Computed values

| compound | space group | case | functional | result |
|---|---|---|---|---|
| MgCd2HgS4 | I-42m | -0.5% biaxial strain in the (001) plane | rev-vdW-DF2 | calculated lowest direct band-gap energy E_dir 1.095 eV |
| Mg₅STe₄ | No. 82 | - | HSE06 | calculated lowest direct band-gap energy E_dir 3.253 eV; reciprocal of the direction-averaged inverse hole effective mass 0.599 mₑ; shear modulus (VRH average) 14.78 GPa; Hill-averaged Young's modulus 39.54 GPa; c11 56.96 GPa; c12 30.40 GPa |